DFT results

Calculations on Fe11 Mn1 Ni2 Pd2 Pt4 [No. 107] with r2SCAN yield a formation energy of -0.2 eV per atom.